Task: estimate the r2SCAN+rVV10 result for Ga2GePo (I-42d).
Answer: atomic volume 27.5 Å³/atom

Q: What does r2SCAN+rVV10 give for KLiTiI₆ (P312)?
A: The atomic volume is 38.4 Å³/atom.

Task: estimate the r²SCAN result for Nb4AuAlC2 (P-6m2).
Answer: E_form -0.54 eV/atom

Task: estimate the r²SCAN result for Zr₅Sn₄ (P6₃/mcm).
Answer: theoretical energy band gap 0.00 eV